The initial uptake of Si2Cl6 after the inhibitor (dimethylamino)trimethylsilane (100 Pa; a full layer wherever it stays) on bare Cu(111) vs. methylated a-SiO$_{2}$ as a SiOCH model (2.8 nm⁻² Si-CH$_{3}$, 1.4 nm⁻² OH) (precursor at 10 Pa) was studied in transition-state theory on r2SCAN+rVV10 (no better than guessing on published processes) (remark: this method missed its lab check on sticking probabilities; first steps on ideal surfaces, not a film's selectivity; one patch of a glass that a learned potential made; the slab may have a lower form; this approach missed its lab check on selectivity; uptake on Cu(111) may be too low; uptake on SiOCH may be too low), where its log10 of the relative uptake rate on Cu(111) versus SiOCH at 250 °C equals 9.6, its log10 of the relative uptake rate on Cu(111) versus SiOCH at 400 °C equals 7.8 and its log10 of the relative uptake rate on Cu(111) versus SiOCH at 550 °C equals 6.4.